formula & symmetry & method & remark & average electron effective mass [m_0] \\
\hline
Ag₂Li₂S₄Ti & C222, #21 & HSE12s+SOC & - & 0.75 \\
AsNbO₄ & Cmc2₁, #36 & DFT-PBEsol & - & 1.87 \\
ordered NaBa₀.₅Sr₀.₅Bi & P4̄m2, #115 & HISS & - & 0.16 \\
ordered CaAl₂Se₀.₅S₃.₅ & Pm, #6 & DFT-r2SCAN & - & 0.81 \\
In₂O₅Si & Cmcm, #63 & DFT-HSE06 & - & 0.30 \\
ordered In₀.₇₅Ga₀.₂₅As₀.₂₅Sb₀.₇₅ & R3m, #160 & HISS & doubtful: the gap is so narrow that the bands may be inverted & 0.03 \\
Hg₂SSe₄TeZn₄ & C2, #5 & TASK & - & 0.13 \\
SbTlF6 & R-3 & DFT-HSE06 & doubtful & 0.74 \\
Ag₂AsNbO₆ & P1̄, #2 & AM05 & - & 0.70 \\
CaO₆Pd₂Ra & P3m1, #156 & DFT-PBEsol & - & 2.61 \\
HNa₂RbTe & P4/mmm, #123 & DFT-r2SCAN & - & 0.43 \\
I₆Mg₂Pb & C2/m, #12 & DFT (LDA) & - & 0.44 \\
F₄H₂KTl & I422, #97 & vdW-DF2 & - & 0.95 \\
Ba2ZrPtO6 & Fm-3m & DFT-PBEsol & doubtful & 0.42 \\
As₄BePbSnZn & I4̄, #82 & HSE12 & - & 0.16 \\
ordered AlAs₀.₈₇₅Sb₀.₁₂₅ & P4̄m2, #115 & DFT-PBEsol & - & 0.21 \\
Pb₂S₄Si & Ama2, #40 & DFT-PBEsol & - & 0.82 \\
BO₄V & I4₁/amd, #141 & PBEsol+U & - & 2.62 \\
Br₄Cs₂InK & P2/m, #10 & DFT (LDA) & - & 0.57 \\
BrGaSe & P2₁/m, #11 & r2SCAN+D3(BJ) & - & 0.36 \\
Br₂Cl₄HfK₂ & I4/m, #87 & optB88-vdW & doubtful & 1.90 \\
FeLaO₆Sr₂ & Fm3̄m, #225 & DFT-r2SCAN & not the ground state & 1.13 \\
Fr2RbBiH3F3 & Fmm2 & DFT-r2SCAN & - & 1.01 \\
HfO₆Sc₂Zn & R3̄, #148 & DFT-PBEsol & - & 2.30 \\